First-principles data

NaAlSe2 (I-42d, no. 122); G0W0 with spin-orbit coupling; calculated E_gap: 4.52 eV
CaDyZn17 (R3m, no. 160); DFT (r2SCAN); cell volume per atom: 15.6 Å³ per atom
Mg15Hf48GeN16 (Fmm2, no. 42); DFT (PBEsol); G: 74 GPa; tensile modulus: 186 GPa
Cu16GaAl15Se24S8 (P1, no. 1); B3LYP; ΔHf: -0.94 eV per atom